InFe2Mn (Fm-3m) by hybrid DFT (HSE06) (remark: not the ground state) -> formation enthalpy 0.29 eV atom⁻¹
PbRhZrLi (F-43m) by DFT (PBEsol) -> formation enthalpy -0.56 eV atom⁻¹
Cd3Se2Te (Pmm2) by DFT (PBEsol) -> formation enthalpy -0.50 eV atom⁻¹
Ta2NbGa2 (P4/mbm) by PET-OMAD-S (machine-learned potential) -> formation enthalpy -0.34 eV atom⁻¹
CaAg2GeCl6 (R3) by vdW-DF3-opt2 -> formation enthalpy -1.28 eV atom⁻¹
MgP2 (Pna21) by MACE-MPA-0 (machine-learned potential) -> formation enthalpy -0.36 eV atom⁻¹
Cd3ZnAs4O14 (C2) by hybrid DFT (HSE06) -> formation enthalpy -1.34 eV atom⁻¹
RhPS (P213) by DFT-LDA -> formation enthalpy -0.93 eV atom⁻¹